Computed values

crystal  space group  method  density [g/cm³]  energy above competing phases [meV/atom]  cohesive energy [eV/atom]
TaSiO4  P21, monoclinic  DFT (r2SCAN)  6.00  62  6.91